DFT results

crystal, system, functional, remark, result
adsorbed HN(CH3)2 on θ-CuAl2(101) with mixed Al/Cu termination, -, rev-vdW-DF2, this method missed its lab check on binding energies, Gibbs adsorption energy within the harmonic approximation at 200 °C and 10 Pa 0.13 eV; Gibbs adsorption energy within the harmonic approximation at 300 °C and 10 Pa 0.38 eV; Gibbs adsorption energy within the harmonic approximation at 400 °C and 10 Pa 0.62 eV
"AlI3 adsorbate on NiAl(100), Al-terminated", -, rev-vdW-DF2, "this method missed its lab check on binding energies; some starts fell apart, so it may be short-lived", Gibbs adsorption energy within the harmonic approximation at 200 °C and 10 Pa -1.85 eV; Gibbs adsorption energy within the harmonic approximation at 300 °C and 10 Pa -1.60 eV; Gibbs adsorption energy within the harmonic approximation at 400 °C and 10 Pa -1.35 eV
cyclo[CH2CH2CHCHCHCHCHCH] adsorbed on Al/Cu-terminated η2-CuAl(001) (axes b < c < a), -, rev-vdW-DF2, this method missed its lab check on binding energies, Gibbs adsorption energy within the harmonic approximation at 200 °C and 10 Pa -1.26 eV; Gibbs adsorption energy within the harmonic approximation at 300 °C and 10 Pa -0.97 eV; Gibbs adsorption energy within the harmonic approximation at 400 °C and 10 Pa -0.68 eV
adsorbed N2H4 on Ir(100), -, optB88-vdW//rev-vdW-DF2, the same calculation in rev-vdW-DF2 missed its lab check on binding energies, Gibbs adsorption energy within the harmonic approximation at 200 °C and 10 Pa -0.57 eV; Gibbs adsorption energy within the harmonic approximation at 300 °C and 10 Pa -0.31 eV; Gibbs adsorption energy within the harmonic approximation at 400 °C and 10 Pa -0.05 eV
Rh(EtCp)(chd) adsorbed on Rh(100), "chd: 1,3-cyclohexadiene", rev-vdW-DF2, this method missed its lab check on binding energies, Gibbs adsorption energy within the harmonic approximation at 200 °C and 10 Pa -0.58 eV; Gibbs adsorption energy within the harmonic approximation at 300 °C and 10 Pa -0.30 eV; Gibbs adsorption energy within the harmonic approximation at 400 °C and 10 Pa -0.03 eV
ZrCl4 adsorbed on Al-terminated D023-ZrAl3(110), -, r2SCAN+rVV10//rev-vdW-DF2, the same calculation in rev-vdW-DF2 missed its lab check on binding energies, Gibbs adsorption energy within the harmonic approximation at 200 °C and 10 Pa -1.23 eV; Gibbs adsorption energy within the harmonic approximation at 300 °C and 10 Pa -0.96 eV; Gibbs adsorption energy within the harmonic approximation at 400 °C and 10 Pa -0.70 eV
SiF3CH3 adsorbed on Si-terminated HfSi(210) (axes b < c < a), -, rev-vdW-DF2, this method missed its lab check on binding energies, Gibbs adsorption energy within the harmonic approximation at 200 °C and 10 Pa 0.62 eV; Gibbs adsorption energy within the harmonic approximation at 300 °C and 10 Pa 0.86 eV; Gibbs adsorption energy within the harmonic approximation at 400 °C and 10 Pa 1.09 eV
c-[CH(SiI3)CHCHCHCH] adsorbed on Mo5Si3(110) with Si termination, -, r2SCAN+rVV10//rev-vdW-DF2, "the same calculation in rev-vdW-DF2 missed its lab check on binding energies; some starts fell apart, so it may be short-lived", Gibbs adsorption energy within the harmonic approximation at 200 °C and 10 Pa -0.40 eV; Gibbs adsorption energy within the harmonic approximation at 300 °C and 10 Pa -0.07 eV; Gibbs adsorption energy within the harmonic approximation at 400 °C and 10 Pa 0.26 eV
"Al(CH2CHCH2)Cl2 adsorbate on Ni2Al3(10-11), Al-terminated", -, optB88-vdW//rev-vdW-DF2, the same calculation in rev-vdW-DF2 missed its lab check on binding energies, Gibbs adsorption energy within the harmonic approximation at 200 °C and 10 Pa -1.38 eV; Gibbs adsorption energy within the harmonic approximation at 300 °C and 10 Pa -1.07 eV; Gibbs adsorption energy within the harmonic approximation at 400 °C and 10 Pa -0.76 eV
Al(iPr-amd)Cl2/CoAl(110) (Al/Co termination), "iPr-amd: N,N'-diisopropylacetamidinate", rev-vdW-DF2, this method missed its lab check on binding energies; the program warned about an electronic state, Gibbs adsorption energy within the harmonic approximation at 200 °C and 10 Pa -0.05 eV; Gibbs adsorption energy within the harmonic approximation at 300 °C and 10 Pa 0.28 eV
CH2CCHC(CH2)OH adsorbed on Ni/Si-terminated NiSi(010) (axes b < a < c), -, optB88-vdW//rev-vdW-DF2, the same calculation in rev-vdW-DF2 missed its lab check on binding energies, Gibbs adsorption energy within the harmonic approximation at 200 °C and 10 Pa -1.83 eV; Gibbs adsorption energy within the harmonic approximation at 300 °C and 10 Pa -1.52 eV; Gibbs adsorption energy within the harmonic approximation at 400 °C and 10 Pa -1.20 eV
AlH2(iPr-amd) adsorbed on Cu(111), "iPr-amd: N,N'-diisopropylacetamidinate", rev-vdW-DF2, "this method missed its lab check on binding energies; some starts fell apart, so it may be short-lived", Gibbs adsorption energy within the harmonic approximation at 300 °C and 10 Pa -0.14 eV; Gibbs adsorption energy within the harmonic approximation at 400 °C and 10 Pa 0.13 eV
adsorbed Al(CH3)2F on Pt(111), -, optB88-vdW//rev-vdW-DF2, the same calculation in rev-vdW-DF2 missed its lab check on binding energies; a bond is so stretched that an adsorbate may be little more than its pieces, Gibbs adsorption energy within the harmonic approximation at 200 °C and 10 Pa -0.86 eV; Gibbs adsorption energy within the harmonic approximation at 300 °C and 10 Pa -0.57 eV; Gibbs adsorption energy within the harmonic approximation at 400 °C and 10 Pa -0.29 eV
cyclo[CH(SiI3)CHCHCHCH] adsorbed on Si/Ti-terminated C54-TiSi2(131) (axes a < b < c), -, optB88-vdW//rev-vdW-DF2, "the same calculation in rev-vdW-DF2 missed its lab check on binding energies; some starts fell apart, so it may be short-lived", Gibbs adsorption energy within the harmonic approximation at 200 °C and 10 Pa -0.90 eV; Gibbs adsorption energy within the harmonic approximation at 300 °C and 10 Pa -0.59 eV; Gibbs adsorption energy within the harmonic approximation at 400 °C and 10 Pa -0.28 eV
HfF4 adsorbed on Hf/N-terminated HfN(100), -, RPBE//rev-vdW-DF2, the same calculation in rev-vdW-DF2 missed its lab check on binding energies, Gibbs adsorption energy within the harmonic approximation at 200 °C and 10 Pa -0.73 eV; Gibbs adsorption energy within the harmonic approximation at 300 °C and 10 Pa -0.46 eV; Gibbs adsorption energy within the harmonic approximation at 400 °C and 10 Pa -0.20 eV
SiCl3I adsorbed on Si/Ti-terminated Ti5Si3(0001), -, rev-vdW-DF2, this method missed its lab check on binding energies; the program warned about an electronic state, Gibbs adsorption energy within the harmonic approximation at 200 °C and 10 Pa -1.31 eV; Gibbs adsorption energy within the harmonic approximation at 300 °C and 10 Pa -1.05 eV; Gibbs adsorption energy within the harmonic approximation at 400 °C and 10 Pa -0.79 eV